First-principles data

compound; space group; case; theory; result
FeCr4Sn3P8O32; Cm, No. 8; -; r2SCAN+U; "density 4.06 g/cm³; energy above competing phases 75 meV/atom; states at Fermi level 0.17 per eV per atom"
Y2O5Te; P21/c, No. 14; -; r²SCAN; "shear modulus 40 GPa; Young's modulus 98 GPa"
RuBi7Sb24S48; Cm, No. 8; -; r2SCAN+rVV10; "largest atomic moment 3.12 μB; magnetisation 0.00 T; lead of parallel spins over the best other order -5 meV per magnetic atom"
UNi4Pt; F-43m; (111) surface; r²SCAN; surface energy 2.19 J/m2